According to PBE+D3, a two-dimensional crystal of bismuth(III) sulfide (Bi2S3) (bilayer, one layer rotated by 180°, S directly above S) has an electron affinity χ of 5.45 eV.

At the LDA level, hcp scandium (space group P63/mmc, hexagonal) shows a density of states N(E) averaged over approximately EF ± 0.4 eV of 1.778 states/eV per atom.

At the PBE+SOC level, C4MoSi2W (space group P3m1, trigonal) (periodic 1/1 multilayer) shows a density of states N(E) averaged over approximately EF ± 0.4 eV of 0.422 states/eV per atom.

At the GFN1-xTB (tight binding) level, AsGaInP (space group P-4m2, tetragonal) (periodic 2/2 multilayer) shows an incompressibility of 66 GPa.

According to MACE-MPA-0 (machine-learned potential), BCNi2 (space group Pmma, orthorhombic) (periodic 1/1 multilayer) has a G_VRH of 49.28 GPa and an aggregate Young's modulus Y (VRH) of 139.1 GPa.

According to PBE, Co6FeMn (space group Pmm2, orthorhombic) (periodic 1/1 multilayer) (remark: doubtful) has a net magnetic moment μ of 1.05 μB per atom.

According to PBE+D3(BJ), a two-dimensional crystal of Se2SnZn (2L, θ = 0°, Se-over-hollow registry) has a bilayer E_bind per unit area of 0.317 J/m^2.

According to SevenNet-l3i5 (machine-learned potential), BaSrZr2O6 (space group P4/mmm) has an average volume per atom of 15.1 Å³/atom.